Computed values

| crystal | space group | functional | result |
|---|---|---|---|
| AgSnAs | R-3m | DFT (LDA) | density of electronic states g(E) within roughly 0.2 eV on either side of the Fermi level 0.311 states/eV per atom |
| CaPb₂SnTe₃S | Pm | PET-MAD-S 1.6 (machine-learned potential) | V/N 32 Å³ per atom |